Within harmonic transition-state theory on RPBE//rev-vdW-DF2, Al(C2H5)2* + CoCl2* → Al(C2H5)2Cl* + CoCl* on CoAl(110) (Al/Co termination) (remark: the saddle has no imaginary mode on a rigid slab; close to its periodic image, so may depend on the cell's size; the saddle is only one stage's, and another may be higher; the barrier may be too low, as DFT didn't follow the whole path; DFT didn't follow the whole path) is found to have a log10 of the forward rate constant in s⁻¹ at 200 °C, per site at unit coverages of 8.8, a log10 of the forward rate constant in s⁻¹ at 300 °C, per site at unit coverages of 9.6 and a log10 of the forward rate constant in s⁻¹ at 400 °C, per site at unit coverages of 10.1.

Within harmonic transition-state theory on r2SCAN+rVV10//rev-vdW-DF2, the reaction CCHCH(O)CHCCC* → CCHCH(O)CHCC* + C* on Ru(10-11) (remark: the same calculation in rev-vdW-DF2 missed its lab check on barriers) is found to have a base-10 logarithm of the forward reaction rate constant in s⁻¹ at 200 °C of -1.2, a base-10 logarithm of the forward reaction rate constant in s⁻¹ at 300 °C of 1.3, a base-10 logarithm of the forward reaction rate constant in s⁻¹ at 400 °C of 3.1 and a 300 °C reverse rate constant per site at unit coverages, log10(k/s⁻¹) of -6.8.

the reaction Ti(CH3CH(CH3)O)(CH3C(CH3)O)* → Ti(CH3CH(CH3)O)* + CH3C(CH3)O* on N/Ti-terminated TiN(100) was studied in harmonic transition-state theory on RPBE//rev-vdW-DF2, where its base-10 logarithm of the forward reaction rate constant in s⁻¹ at 200 °C equals -4.9, its base-10 logarithm of the forward reaction rate constant in s⁻¹ at 300 °C equals -1.6, its base-10 logarithm of the forward reaction rate constant in s⁻¹ at 400 °C equals 0.7 and its 300 °C reverse rate constant per site at unit coverages, log10(k/s⁻¹) equals 13.1.

Within harmonic transition-state theory on optB88-vdW//rev-vdW-DF2, the dissociation of SiO* into O* and Si* on Si-terminated C54 TiSi2(111) (remark: the same calculation in rev-vdW-DF2 missed its lab check on barriers) is found to have a base-10 logarithm of the forward reaction rate constant in s⁻¹ at 200 °C of 9.0, a base-10 logarithm of the forward reaction rate constant in s⁻¹ at 300 °C of 9.7, a base-10 logarithm of the forward reaction rate constant in s⁻¹ at 400 °C of 10.2 and a log10 of the reactive sticking coefficient at 300 °C of 0.0.

BC* → B* + C* on Al3Ti(110) (Al-terminated) was studied in harmonic transition-state theory on r2SCAN+rVV10//rev-vdW-DF2 (remark: the same calculation in rev-vdW-DF2 missed its lab check on barriers; the saddle has no imaginary mode on a rigid slab; the surface itself rearranges), where its base-10 logarithm of the forward reaction rate constant in s⁻¹ at 200 °C equals -10.4, its base-10 logarithm of the forward reaction rate constant in s⁻¹ at 300 °C equals -6.3 and its base-10 logarithm of the forward reaction rate constant in s⁻¹ at 400 °C equals -3.4.

the bond scission of adsorbed CCCH2O that gives CH2CC* and O* on copper (111) was studied in harmonic transition-state theory on RPBE//rev-vdW-DF2, where its base-10 logarithm of the forward reaction rate constant in s⁻¹ at 200 °C equals 5.4, its base-10 logarithm of the forward reaction rate constant in s⁻¹ at 300 °C equals 6.8, its base-10 logarithm of the forward reaction rate constant in s⁻¹ at 400 °C equals 7.8 and its 300 °C reverse rate constant per site at unit coverages, log10(k/s⁻¹) equals 8.9.

the reaction cyclo[CH(SiCl)CHCHCHCH]* → (Cp)* + SiCl* on Ni/Si-terminated NiSi(111) was studied in harmonic transition-state theory on rev-vdW-DF2 (remark: this method missed its lab check on barriers; the saddle has no imaginary mode on a rigid slab), where its base-10 logarithm of the forward reaction rate constant in s⁻¹ at 200 °C equals 6.2, its base-10 logarithm of the forward reaction rate constant in s⁻¹ at 300 °C equals 7.4, its base-10 logarithm of the forward reaction rate constant in s⁻¹ at 400 °C equals 8.3 and its 300 °C reverse rate constant per site at unit coverages, log10(k/s⁻¹) equals -0.1.

dissociation of adsorbed Si2Cl6 into 2 adsorbed SiCl3 on the Si-terminated NbSi2(10-12) surface was studied in harmonic transition-state theory on r2SCAN+rVV10//rev-vdW-DF2 (remark: the same calculation in rev-vdW-DF2 missed its lab check on barriers; the path may rise further; only an estimate, as no saddle converged), where its base-10 logarithm of the forward reaction rate constant in s⁻¹ at 200 °C equals 8.7, its base-10 logarithm of the forward reaction rate constant in s⁻¹ at 300 °C equals 9.3, its base-10 logarithm of the forward reaction rate constant in s⁻¹ at 400 °C equals 9.7, its 300 °C reverse rate constant per site at unit coverages, log10(k/s⁻¹) equals -1.0 and its log10 of the reactive sticking coefficient at 300 °C equals -3.4.

the reaction Me-amd* → CH3CNCH3* + CH3N* on Al/Sc-terminated Al3Sc(111) (Me-amd: N,N'-dimethylacetamidinate) was studied in harmonic transition-state theory on RPBE//rev-vdW-DF2, where its base-10 logarithm of the forward reaction rate constant in s⁻¹ at 200 °C equals 9.2, its base-10 logarithm of the forward reaction rate constant in s⁻¹ at 300 °C equals 9.8, its base-10 logarithm of the forward reaction rate constant in s⁻¹ at 400 °C equals 10.2 and its 300 °C reverse rate constant per site at unit coverages, log10(k/s⁻¹) equals 0.2.

Within harmonic transition-state theory on optB88-vdW//rev-vdW-DF2, SiClCH3* → SiCH3* + Cl* on Co/Si-terminated CoSi(100) (remark: the same calculation in rev-vdW-DF2 missed its lab check on barriers) is found to have a base-10 logarithm of the forward reaction rate constant in s⁻¹ at 200 °C of 11.1, a base-10 logarithm of the forward reaction rate constant in s⁻¹ at 300 °C of 11.4, a base-10 logarithm of the forward reaction rate constant in s⁻¹ at 400 °C of 11.6 and a 300 °C reverse rate constant per site at unit coverages, log10(k/s⁻¹) of 12.2.

the carbon-depositing step CCC* → C2* + C* on the (211) face of iridium was studied in harmonic transition-state theory on optB88-vdW//rev-vdW-DF2 (remark: the same calculation in rev-vdW-DF2 missed its lab check on barriers; the barrier may be too low, as DFT didn't follow the whole path), where its base-10 logarithm of the forward reaction rate constant in s⁻¹ at 200 °C equals -1.4, its base-10 logarithm of the forward reaction rate constant in s⁻¹ at 300 °C equals 1.1, its base-10 logarithm of the forward reaction rate constant in s⁻¹ at 400 °C equals 2.9 and its 300 °C reverse rate constant per site at unit coverages, log10(k/s⁻¹) equals -4.9.

Within harmonic transition-state theory on optB88-vdW//rev-vdW-DF2, the decomposition of adsorbed HCl to Cl and H adatoms on Si-terminated tetragonal-phase MoSi2(112) already carrying 14.5 O adatoms per square nanometer (1.24 nm² cell) (remark: the same calculation in rev-vdW-DF2 missed its lab check on clean surfaces' barriers; the surface itself rearranges; the layer has a lower arrangement that the search missed; the layer rearranges into a higher form than its reference, and a lower one may exist; may include a further rebuilding of the surface) is found to have a base-10 logarithm of the forward reaction rate constant in s⁻¹ at 200 °C of 6.9, a base-10 logarithm of the forward reaction rate constant in s⁻¹ at 300 °C of 7.6 and a base-10 logarithm of the forward reaction rate constant in s⁻¹ at 400 °C of 8.2.